Computed values

Within DFT-r2SCAN, an H atom (of a hydroxyl; nearest O at 0.972 and 2.03 Å; its O has Zn at 1.97 Å (which has 4 O), Zn at 1.99 Å (5 O)) at interstitial H (charge +1; as a hydroxyl; nearest metals Zn at 2.4 Å, Zn at 2.5 Å, In at 2.7 Å, Ga at 2.7 Å and Zn at 2.8 Å) in amorphous InGaZnO4 (cooled at 3 K/ps) (remark: such values missed their lab check, which had only other elements; a learned potential made the glass; includes a lasting rearrangement of the glass) is found to have a quadrupolar coupling C_Q(²H) of 0.273 MHz and an asymmetry parameter of the nuclear quadrupole interaction of 0.08.